the gas-phase dissociation ZnEt2(NCMe) → ZnEt2 + MeCN, NCMe: acetonitrile by r²SCAN-D4//ωB97X-D3(BJ) (remark: not checked against measurements) => bond dissociation energy D_0 0.22 eV
unimolecular decomposition of SeO2Br(g) to SeOBr(g) and O(g) by CCSD(T)//ωB97X-D3(BJ) (remark: not checked against measurements) => bond dissociation energy D_0 2.50 eV